DFT results

- gas-phase ion-pair process e⁻ + SiF(NH2)2 → SiF(NH2)⁺ + NH2⁻ + e⁻: ωB97M-V//ωB97X-D3(BJ) (remark: not checked against measurements) thermochemical threshold at 0 K 11.03 eV
- gas-phase EI fragmentation pathway CHF2CHF2 + e⁻ → CHF2CHF + F⁺ + 2e⁻, parent molecule: 1,1,2,2-tetrafluoroethane: PBE0-D3(BJ)//ωB97X-D3(BJ) thermochemical threshold at 0 K 22.36 eV
- gas-phase dissociative electron attachment e⁻ + GeMe3(CH2tBu) → GeMe2(CH2tBu) + CH3⁻: B2GP-PLYP-D3(BJ)//ωB97X-D3(BJ) (remark: not checked against measurements) thermochemical threshold at 0 K 3.38 eV
- the gas-phase ion-pair formation e⁻ + Hf(NH2)(NMe2) → Hf(NH2)⁺ + NMe2⁻ + e⁻: PBE0-D3(BJ)//ωB97X-D3(BJ) (remark: not checked against measurements) thermochemical threshold at 0 K 9.70 eV
- gas-phase dissociative ionization e⁻ + AlMe(vinyl) → AlMe + C2H3⁺ + 2 e⁻: CCSD(T)//ωB97X-D3(BJ) (remark: not checked against measurements) thermochemical threshold at 0 K 10.82 eV
- the gas-phase ion-pair formation e⁻ + SnCl2Br → SnClBr⁺ + Cl⁻ + e⁻: r2SCAN-D4//ωB97X-D3(BJ) (remark: not checked against measurements) thermochemical threshold at 0 K 8.07 eV
- gas-phase dissociative electron attachment e⁻ + AuMe(CNMe) → AuMe + CNMe⁻ (as loosely held pieces), CNMe: methyl isocyanide: CCSD(T)//ωB97X-D3(BJ) (remark: not checked against measurements) thermochemical threshold at 0 K 1.94 eV
- the gas-phase dissociative ionization e⁻ + SiH2F(NsBu2) → SiHF(NsBu2)⁺ + H + 2 e⁻: B2GP-PLYP-D3(BJ)//ωB97X-D3(BJ) (remark: not checked against measurements) thermochemical threshold at 0 K 10.01 eV